Simulation summary

At the DFT-r2SCAN level, substitutional F on the O site in amorphous In-Ga-O (In:Ga = 3:1) (fluoride-type F with three In nearest neighbors (2.19, 2.21, 2.21 Å), defect in the +1 state) (remark: a learned potential made the glass) shows a harmonic frequency of the defect's highest localized mode with the host clamped of 380 1/cm and a net charge on that F (Bader partitioning) of -0.79 e.